{"compound": "initially bare Mo(110), then modified (added S: 1.2 per nm²)", "system": "recoil ejection of Mo from the surface, kick along the outward normal to the Mo atom, which has 10 Mo-Mo and 1 Mo-S bonds to the surface and lies 1.66 Å below the highest atom, 0.84 nm² cell at 0 K, one trajectory after a recoil of 7.748 eV", "method": "r2SCAN molecular dynamics", "rise of the Mo (at 14.56 fs) [Å]": 0.56, "rise of the Mo (at 27.2 fs) [Å]": 1.01, "rise of the Mo (at 44.22 fs) [Å]": 1.54, "rise of the Mo (at 63.65 fs) [Å]": 2.07, "rise of the Mo (at 82.48 fs) [Å]": 2.51, "rise of the Mo (at 112.13 fs) [Å]": 3.06}